{"compound": "CsKOs2F12", "space_group": "R-3m", "method": "r²SCANh", "remark": "doubtful: it includes the strain energy of another functional's geometry", "ΔH_mix relative to CsOsF6 (R-3m) and KOsF6 (R-3m) [meV/atom]": 4.201}